DFT results

Compound	Space group	System	Theory	Remark	Result
indium zinc oxide (amorphous, 2 In per 1 Zn)	-	Zn atom (bonded to 4 O; 3.94 Å from the defect) at an O vacancy holding one H (charge -1; as H on metal; the missing O was bonded to 3 In and 1 Zn; nearest metals Zn at 1.8 Å, In at 1.8 Å, In at 2.2 Å, Zn at 2.9 Å and In at 3.2 Å)	DFT-r2SCAN	not checked against measurements; a learned potential made the glass; it may ionize in a larger cell; metals trap two of the electrons, and in HSE06 such forms are almost never as stable as charge +1; without the cell's charged background, about 0.2 eV higher per unit of positive charge; with the core hole its sign may differ	initial-state Zn 1s binding-energy shift (relative to its element's mean in the defect-free film) 0.40 eV; initial-state Zn 1s binding-energy shift (relative to the same atom without the defect) 0.07 eV
BN	F-43m	O on N's site, charge 0, spin 1/2, about Td symmetry, nucleus: B with 4 N at 1.56 to 1.58 Å, 2.49 Å from the atom with the most spin, mean of 12 alike	DFT-HSE06	this charge is never the stable one; may not be the lowest state of this charge; not fully relaxed; the cell is far too small for this state; in a test radical the isotropic part was over 25% off the all-electron value	principal ¹¹B hyperfine value (smallest in size) -0.01 MHz; principal ¹¹B hyperfine value (middle in size) 0.14 MHz; principal ¹¹B hyperfine value (largest in size) 1.08 MHz; core-polarization part of the isotropic ¹¹B hyperfine coupling -0.35 MHz
CH₃-functionalized a-SiO₂ with 4.1 Si-CH₃ sites per nm²	-	N atom (in a molecule with no bond to the surface; bonded to 2 C) of intact adsorbed imidazole, surface coverage 0.69 nm⁻²	PBEsol ΔSCF on r²SCAN+rVV10 geometries	its lab check passed, but had no case like this; one small patch, and a learned potential made the glass	core-level N 1s binding energy (from the vacuum level of the adsorbate-free surface, calibrated to one measured line) 403.09 eV
extra molybdenum atom in amorphous SiOₓ where x = 1.5	-	total cell charge +1, mean over cells of the lowest-energy site	DFT-r2SCAN	the glass is a bond-switching model	net spin moment 3 μB
bare Cu(111) surface	-	ordered monolayer of the carboxylic acid C13H26O2 (R-COOH → RCOO* + ½ H2, R = dodecyl), 5.21 molecules/nm², 2 per cell	BEEF-vdW on rev-vdW-DF2 geometries	not checked against measurements	reaction energy per molecule (from the uncoated surface and the gas, negative if favourable) -1.10 eV; work function of the uncoated surface 4.99 eV
amorphous InGaZnO4 (cooled at 270 K/ps)	-	In atom (bonded to 6 O at 2.08 to 2.36 Å), defect-free, quenched sample 7	HSE06 on r²SCAN geometries	such values missed their lab check, which had only other elements; a learned potential made the glass; the sign means little, as η is near 1	quadrupole coupling C_Q of ¹¹⁵In 194 MHz
gaseous MoO2F2	-	partial pressure 10 Pa in 100 Pa of N₂	unimolecular rate theory on r²SCAN-D4//PBE0-D3(BJ)	the same calculation in ωB97M-V missed its lab check on main-group rates	log10 of an upper bound on the total one-step unimolecular decomposition rate in s⁻¹ (100 °C) -61.3; log10 of an upper bound on the total one-step unimolecular decomposition rate in s⁻¹ (200 °C) -44.9; log10 of an upper bound on the total one-step unimolecular decomposition rate in s⁻¹ (300 °C) -34.3; log10 of an upper bound on the total one-step unimolecular decomposition rate in s⁻¹ (400 °C) -27.0
TiCp2 adsorbed on Si-terminated C54-TiSi2(111)	-	-	rev-vdW-DF2	-	shortest bond from adsorbate Ti to surface Si 2.64 Å; longest Ti-C bond length within the adsorbate 2.37 Å; longest C-C bond length within the adsorbate 1.43 Å
hydroxylated (-111)-oriented monoclinic HfO₂ surface with 2.3 × 10¹⁴ terminal OH, 2.3 × 10¹⁴ bridging OH and 2.3 × 10¹⁴ H₂O per cm²	-	band of the wag of OH2 bonded to Hf (mixed with the rock of OH2 bonded to Hf; the higher in wavenumber of 2 such; 3 modes per cell), A_cell = 1.3 nm²	DFT-PBEsol	not checked against measurements	infrared intensity (per cell, field normal to the surface) 170 km/mol
one added water molecule (whole or as two hydroxyls) in amorphous In-Zn oxide (In:Zn = 1:5)	-	at a site beside a void where it rests at charge 0 as two hydroxyls, with O bonded to Zn at 1.98 Å, Zn at 2.01 Å, In at 2.25 Å, and O bonded to Zn at 1.98 Å, In at 2.24 Å, Fermi level at the conduction band minimum, against water vapour	DFT-HSE06	a learned potential made the glass; not checked against measurements, and a related check on crystals missed; without dispersion; one site in one model	formation energy (charge 0) -1.77 eV
O(2×2)/Ru(0001) surface with hcp-site O at 1/4 ML coverage	-	Hf atom (bonded to 4 N, and to O of the surface) of intact adsorbed Hf(NMe2)4, surface coverage 0.99 nm⁻²	PBEsol ΔSCF on r²SCAN+rVV10 geometries	its lab check passed, but had no case like this; its calibration, in a metal, may not carry over; less sure for a transition metal in a compound	core-level Hf 4f7/2 binding energy (from the Fermi level, calibrated to one measured line) 15.02 eV
wurtzite CdSe	P63mc	Sb on Cd's site	r²SCAN+rVV10 with HSE06 band edges	a charge may not be stable	zero phonon line (electron capture at charge +2) 1.41 eV; relaxation energy (electron capture at charge +2) 0.29 eV; mean phonon energy (electron capture at charge +2) 22 meV; lower bound on the Huang Rhys factor (electron capture at charge +2) 13.2; classical barrier to nonradiative capture (electron capture at charge +2) 1.10 eV; emission width at 300 K (electron capture at charge +2) 0.29 eV
short-circuited IrO₂(101)/AlN(0001)/IrO₂(101) capacitor with a wurtzite film and O-terminated electrodes	-	8 cation planes thick, rutile IrO2 strained to fit the film, single domain, polarized from bottom to top, with one N moved from the film's outermost layer into the electrode at the bottom interface, one per 50 Å², neutral cell	PBEsol with a finer k-mesh on r²SCAN+rVV10 geometries	not checked against measurements; an electrode reconstructed; the vacancy moved or changed its form; the defect is spread over several sites	energy to move that N into the electrode -1.00 eV
pristine SrO-terminated (001) facet of SrTiO₃ in its tetragonal phase	-	etch step Br2(g) → Br (on 1 O and 2 Sr) + Br (on 2 Sr) (Br2 breaking its Br-Br bond), A = 1.21 nm² per surface cell	RPBE//r²SCAN+rVV10	not checked against measurements	activation barrier (from the start of the path) 0.00 eV; transition-state energy (relative to the separated reactants) -1.20 eV; reverse barrier 0.13 eV; overall barrier (largest rise from any state to a later one) 0.00 eV
bare TiN(100)	-	surface Ti atom (bonded to 4 N, and to N of the adsorbate; 0.2 Å below the adsorbate-free surface's top heavy atom; one of 2 alike) beside adsorbed atomic N, coverage 0.86 per nm²	RPBE ΔSCF on r²SCAN+rVV10 geometries	its lab check passed, but had no case like this; its calibration, in a metal, may not carry over; a bond of the surface opens	core-level Ti 2p3/2 binding energy (from the Fermi level, calibrated to one measured line) 454.65 eV
ordered Hf₀.₅Zr₀.₅O₂	#7	vacancy-carbon pair (v_{O}–C_{O}), polar orthorhombic phase, Hf and Zr in alternate (001) planes, charge -1, spin 1/2, on the O site with 1 Hf and 2 Zr at a mean 2.11 Å and the O site with 2 Hf and 2 Zr at a mean 2.19 Å, about C1 symmetry, nucleus: Zr with 6 O at 2.11 to 2.23 Å, with the most spin	r²SCAN on HSE06 geometries	this charge is never the stable one; the isotropic part is numerically unsure by about 3 MHz; the isotropic part lacks core polarization; in a test radical the isotropic part was over 25% off the all-electron value	isotropic ⁹¹Zr hyperfine coupling a -155 MHz
the reaction BH3* → BH2* + H* on Mo(110) precovered with 10.7 O per nm²	-	1.12 nm² cell	harmonic transition-state theory on r²SCAN+rVV10//rev-vdW-DF2	the same calculation in rev-vdW-DF2 missed its lab check on clean surfaces' barriers; the layer rearranges into a higher form than its reference, and a lower one may exist; the layer rearranges into a lower form than its reference; the layer has a lower arrangement that the search missed; the barrier may be far too high, as the path may not begin at the reactant's lowest pose; the barrier may be too low, as DFT didn't follow the whole path	log10 of the backward rate constant in s⁻¹ (300 °C, per site at unit coverages) 2.8
3C-carborundum	#216	bismuth dopant on a carbon site, q = +1, n_def = 1 × 10²⁰ cm⁻³, no scattering by free carriers	HSE06 (partly with r²SCAN force constants) + T-matrix and Boltzmann transport	the same calculation in r2SCAN missed its lab check on dopants that give free carriers; the defect's scattering is probably a little low	reduction of the lattice thermal conductivity at 300 K 72 %; added thermal resistivity at 300 K 4.7 m K/kW
beta-trisilicon tetranitride	#176	interstitial tantalum, charge state -2, total spin 1/2, approximate point group C1	DD-PBE0 on HSE06 geometries	a lower, rearranged state exists	net spin on all the N atoms 0.17 electrons; net spin on all the Si atoms 0.05 electrons; net spin on all the Ta atoms 0.78 electrons
amorphous In-Ga oxide (In:Ga = 1:1)	-	O atom (bonded to 2 In and 1 Ga at 1.84 to 2.24 Å), defect-free, quenched sample 1	LAK on r²SCAN geometries	such values missed their lab check; a learned potential made the glass	quadrupole coupling C_Q of ¹⁷O 5.31 MHz
silicon (100) surface (2×1) whose dimers each carry one hydrogen atom and one OH group, with all the groups on the same side of the row	-	F atom (in F4S, which has no bond to the surface; bonded to S; accepting an H bond from O; one of 2 alike) of reacted SF6 (split into F4S (with no bond to the surface) and 2 × F (on Si)), surface coverage 0.85 nm⁻²	PBEsol ΔSCF on r²SCAN+rVV10 geometries	not checked against measurements; other products may be lower	core-level F 1s binding-energy shift (relative to F bonded to S in gaseous SF6) -4.93 eV
gas-phase dissociative electron attachment e⁻ + MoCpCl → MoCl⁻ + Cp	-	-	CCSD(T)//ωB97X-D3(BJ)	not checked against measurements; a ground state's spin is unsure	thermochemical threshold energy at 0 K 2.81 eV
polar Pca2_1 Hf₀.₅Zr₀.₅O₂(001) slab between the (110) faces of two iridium electrodes shorted together	-	8 cation planes thick, ordered alloy, fcc Ir strained to fit the film, abrupt single-domain model, polarization counted from cubic fluorite, polarized from bottom to top, with one O vacancy in the outermost layer at the top interface, one per 79 Å², neutral cell, planes counted from the interface that the polarization points away from	r²SCAN+rVV10	not checked against measurements	defect-induced band shift relative to the Fermi level in cation plane 7 -0.09 eV; defect-induced band shift relative to the Fermi level in cation plane 8 -0.01 eV
a shorted capacitor of wurtzite AlN (0001) between Ti-ended TiN(111) electrodes	-	12 cation planes thick, rock-salt TiN strained to fit the film, abrupt single-domain model	TASK on r²SCAN+rVV10 geometries	the same calculation in HSE06 missed its lab check; sensitive to spin	electron barrier (interface that the polarization points away from) 2.72 eV; electron barrier (interface that the polarization points toward) 3.25 eV; hole barrier (interface that the polarization points away from) 3.30 eV; hole barrier (interface that the polarization points toward) 2.76 eV
aqueous complexation equilibrium GeCl₂(OH)₃⁻ + H⁺ + Cl⁻ = GeCl₃(OH)₂⁻ + H₂O	-	-	LC-ωPBE-D3(BJ)/SMD//B3LYP-D4 with no outer waters and a literature proton hydration energy	not checked against measurements, and ωB97M-V/SMD's mean absolute error on binding constants is 8.1 log units	log10 of the equilibrium constant at 25 °C 4.9
the gas-phase reaction BH2(NHtBu) → BH2(NH2) + Me2C=CH2	-	-	PBE0-D3(BJ)	-	magnitude of the transition state's imaginary frequency 1818 cm-1; C-H distance in the transition state (breaking bond) 1.280 Å; N-C distance in the transition state (breaking bond) 2.279 Å; N-H distance in the transition state (forming bond) 1.517 Å
amorphous SiOₓ with x = 1.5 (modelled as Si44O66)	-	one H2 molecule, at one cell's lowest site, centred 2.98 Å from the nearest atom of the undisturbed glass, closest contact H to O 2.61 Å	rev-vdW-DF2 on r²SCAN+rVV10 geometries	not checked against measurements; the glass is a bond-switching model	solution energy (from the free gas, negative if bound) -0.14 eV
Si(001)-(2×1):H with one Ge atom at the nearest non-bonded equivalent top-layer site to the reaction site	-	reaction H* + H* → H2(g) (recombinative desorption) at neighbouring atoms of two dimers in one row (Si-H and Si-H), lateral cell area of 2.36 nm²	r²SCAN+rVV10	-	zero-point correction to the activation barrier -0.10 eV; zero-point correction to the reaction energy (to the separated products) -0.16 eV
bixbyite diindium trioxide	#206	oxygen-hafnium pair (Oᵢ–Hf_{In}), charge -1, on the In site with 6 O at 2.13 to 2.23 Å, atom: O with 1 Hf at 2.02 Å, 3 In at 2.14 to 2.38 Å and 4 O at 2.46 to 2.58 Å, part of the defect	r²SCAN ΔSCF	such values missed their lab check	core-level O 1s binding-energy shift (relative to the perfect crystal) -1.45 eV; initial-state part of the O 1s shift (relative to the perfect crystal) -1.63 eV; final-state (screening) part of the O 1s shift (relative to the perfect crystal) 0.18 eV
the aqueous cleavage of the Si-N bond of Si(OH)3-NH2 (a cluster model of silicon nitride) by F⁻	-	no further explicit waters, etchant at 1 mol/L, associative path	LC-ωPBE-D3(BJ)/SMD//B3LYP-D4	this method missed its lab check; in ωB97M-V/SMD it lies below a neighboring minimum, so is no barrier from that side; with so few waters the separated reactants lie too high, so the etchant seems too reactive	Gibbs energy of the second transition state relative to the separated reactants (Si-N breaks, 25 °C) -8.9 kJ/mol
delta-Ni₃Sb	-	cell chosen so that a < b	RPBE + Boltzmann transport	the same calculation in r2SCAN missed its lab check	phonon-limited resistivity at 673 K (along a) 25.6 μΩ cm; phonon-limited resistivity at 673 K (along b) 46.1 μΩ cm; phonon-limited resistivity at 673 K (along c) 34.7 μΩ cm; phonon-limited resistivity at 673 K (averaged over directions) 33.5 μΩ cm
GaN(0001), with three Cl for every four top Ga atoms	-	etch step *GaCl2 + HF(g) → *GaCl2-F + H (on 1 N) (HF splitting its H-F bond), A = 1.05 nm² per surface cell	r²SCAN+rVV10	not checked against measurements; other bonds change too; the polar slab has an unscreened field	energy of the same dissociation (from the separated reactants to its lowest product found, which may be bonded otherwise than in the equation) 0.31 eV